{"compound": "Bi4STe4Se", "space_group": "Cm", "method": "r2SCANh", "computed energy gap [eV]": 1.0}